GW (G₀W₀@PBE) gives Pb2ZrTiO6 in Amm2 a calculated bandgap energy of 2.8 eV.